According to r2SCAN+U+rVV10, CsNiCl3 [P6_3/mmc] has a formation enthalpy of -1.61 eV/atom.

According to DFT-r2SCAN, delafossite AgNiO2 [R-3m] has a formation enthalpy of -0.80 eV/atom.

According to r2SCAN+U, KNiCl3 [Imma] has a formation enthalpy of -1.49 eV/atom.

According to r2SCAN+rVV10, RbZnSb2 [P4/nmm] has a formation enthalpy of -0.32 eV/atom.

At the DFT-r2SCAN level, K3(SeO4)F [I4/mcm] shows a formation enthalpy of -1.86 eV/atom.

At the DFT-r2SCAN level, LiCr2B3 [P6_3/mmc] shows a formation enthalpy of 0.06 eV/atom.

According to DFT-PBE, Ir2Sn [Pnma] has a formation enthalpy of 0.06 eV/atom.

At the r2SCAN+D4 level, ZrH2B2O4 [P-4m2] shows a formation enthalpy of -2.04 eV/atom.